Cd7Al5Mn2 in C2 | DFT (PBEsol) (remark: doubtful: the cell and its end members may not have kept one structure) | energy relative to the composition-weighted average of MnAl6 and MnCd6 in their Cmcm forms 93.42 meV/atom